Crystal	Symmetry	System	Functional	Work function Φ [eV]
TiAl3-type Pd3In	-	(001) slab, PdIn-terminated, with 2 Pd beneath	DFT (r2SCAN)	4.42
Sr3Cu2Ga4	C2/m	(100) surface, ending in half a plane of Sr over Ga	DFT (r2SCAN)	2.70
Tb4Fe3B6	C2/m	(110) surface, ending in half a plane of Tb over 2 B and Tb	DFT (r2SCAN)	2.88
TiVInC	P-3m1	(0001) slab, In-terminated, with V beneath	DFT (r2SCAN)	4.24
CuZr2S4	Fd-3m	(110) slab, terminated by 0.5 S (out of ZrS2), with CuZrS2 beneath	DFT (r2SCAN)	5.01
V5W3	Cmmm	(010) slab, V2W2-terminated, with V3W beneath	DFT (r2SCAN)	4.94
In2IrO6	P4_2/mnm	(101) slab, InO-terminated, with O beneath	DFT (r2SCAN)	5.65
Heusler Ni2NbGa	-	(100) slab, terminated by 2 Ni, with NbGa beneath	DFT (r2SCAN)	4.75
RuP	Pnma	(011) slab, P-terminated, with Ru beneath	DFT (r2SCAN)	5.25
HfTi2Pd4Sb4	I-42m	(110) slab, Pd-terminated, with Ti2Sb2 beneath	DFT (r2SCAN)	4.26
AgCuPSe4	I-4	(001) surface, ending in half a plane of P over 2 Se	r²SCAN+rVV10	5.38
FeCr2Se4	C2/m	(100) slab, Cr-terminated, with Se beneath	DFT (r2SCAN)	5.67